Computed values

| Crystal | Symmetry | Method | Electronic DOS in a window of about ±0.2 eV centered on the Fermi energy [states/eV per atom] |
|---|---|---|---|
| β-strontium disilicide | I4₁/amd | rev-vdW-DF2 | 0.291 |